DFT results

CoNi2GeAl2 (P4mm), under uniaxial strain of +2.4% in the [110] direction, other dimensions fixed by PET-OMat-S (machine-learned potential) -> energy relative to the unstrained structure 4.906 meV per atom, uniaxial stress (tension positive) 5.234 GPa